Simulation summary

* distorted infinite-layer CaFeO2, (101) face: r²SCAN ionization potential 4.1 eV
* Co(C6H6O2N4S)2(NO3)2 (space group P-1), (100) surface: r²SCAN ionization potential 5.8 eV
* Cu2 O14 Sr9 Zn4 (space group C2/m), (100) face: r²SCAN ionization potential 3.3 eV
* orthorhombic dysprosium orthoaluminate, (121) face: r²SCAN (remark: 4f levels left out) ionization potential 6.7 eV
* Dy2 S4 Zn1 (space group Pnma), (101) face: r2SCAN+rVV10 (remark: 4f levels left out) ionization potential 5.8 eV
* Cu2MgSiS4 (space group Pmn21), (010) surface: r2SCAN+U ionization potential 5.8 eV
* ZnBe2Te3 (space group Cc), (010) surface: r²SCAN ionization potential 5.4 eV
* Ba2 O8 Sn3 (space group C2/m), (100) face: r²SCAN ionization potential 3.3 eV
* F4 Pb1 Pd1 (space group I4/mcm), (001) face: r²SCAN ionization potential 7.1 eV
* S4 Sb2 Sr3 Te2 (space group R-3m), (0001) face: r2SCAN+rVV10 ionization potential 5.5 eV
* Cd4ZnTe5 (space group I-4), (120) surface: r²SCAN ionization potential 5.5 eV
* La2Mo3O12 (lanthanum(III) molybdate) (space group C2/c), (110) face: r²SCAN ionization potential 8.3 eV
* Ga1 La1 O6 Te1 (space group P312), (2-1-12) face: r²SCAN ionization potential 6.9 eV
* Si2 Te1 (space group P2/c), (010) face: r2SCAN+rVV10 ionization potential 4.2 eV
* scheelite-type KTcO4 (space group I41/a), (001) surface: r²SCAN ionization potential 7.9 eV
* magnesium aluminium oxide spinel (space group Fd-3m), (100) face: r²SCAN ionization potential 6.5 eV
* kyawthuite (bismuth antimonate), (100) face: r²SCAN ionization potential 5.6 eV
* La1 N3 O3 Sr1 Ta2 (space group R32), (01-15) face: r²SCAN ionization potential 5.2 eV
* Mg3TeO6 (magnesium orthotellurate) (space group R-3), (11-20) face: r²SCAN ionization potential 5.8 eV
* Al2 Si1 Te1 (space group I-42d), (110) face: r2SCAN+rVV10 ionization potential 5.2 eV
* Be2 Se3 Zn1 (space group Imm2), (100) face: r²SCAN ionization potential 6.2 eV
* M'-YTaO4 (space group P2/c), (010) surface: r²SCAN ionization potential 7.9 eV
* zircon-type terbium orthoarsenate, (100) face: r²SCAN (remark: 4f levels left out) ionization potential 7.8 eV
* AgOF (space group P-1), (001) surface: r²SCAN ionization potential 5.4 eV